Computed values

crystal & space group & method & result \\
\hline
LiGe$_{2}$N$_{3}$ & No. 36 & AMSET (on r2SCAN's bands) & electron mobility in the photodiode 516.6 cm² V⁻¹ s⁻¹; mobility μ$_{p}$ of holes in the photodiode material 16.8 cm² V⁻¹ s⁻¹ \\
K$_{2}$Mg$_{2}$Cd$_{15}$ & No. 166 & r2SCAN & mass density 6.60 g/cm³; energy relative to competing phases 41 meV atom⁻¹; crystal binding energy relative to isolated atoms 1.19 eV atom⁻¹; Fermi-level density of states 0.34 per eV per atom \\